beta-CuPd
functional: DFT-PBE
remark: doubtful
near-Fermi-level density of states (DOS, window half-width ≈ 0.2 eV): 0.694 states/eV per atom

Heusler ScPd2Al in Fm-3m
functional: MS2
near-Fermi-level density of states (DOS, window half-width ≈ 0.2 eV): 0.456 states/eV per atom
mean magnitude of the group velocity on the Fermi surface: 6.626 10⁵ m/s

cubic Pt in Fm-3m, cubic, +2.4% shear deformation between [110] and [001]
functional: BLYP
near-Fermi-level density of states (DOS, window half-width ≈ 0.2 eV): 2.044 states/eV per atom
mean magnitude of the group velocity on the Fermi surface: 3.664 10⁵ m/s
unscreened plasma energy averaged over polarisation directions: 7.880 eV
ρ × λ (directional average): 3.938 10⁻¹⁶ Ω m²
E(ε) − E(0): 0.920 meV per atom
tangential stress: 1.055 GPa
measured: unstrained Pt (Fm-3m): plasma energy 5.1 eV

hexagonal close-packed Zn, at a pressure of 12 GPa
functional: DFT (LDA)
near-Fermi-level density of states (DOS, window half-width ≈ 0.2 eV): 0.188 states/eV per atom